## Ca2NF (Fd-3m), (100) surface, ending in Ca over NF
DFT (r2SCAN) results
lowest empty surface level below the bottom of the conduction band: 0.57 eV
direction-averaged surface stress (tensile positive): 1.1 N/m

## orthorhombic Mg₆Sn₂Ge (001) (Immm), a half layer of Mg₂Ge termination above Mg₂Sn
DFT (r2SCAN) results
perpendicular relaxation of the outermost magnesium atoms away from the slab's central plane: -0.10 angstrom
perpendicular relaxation of the outermost germanium atoms away from the slab's central plane: 0.00 angstrom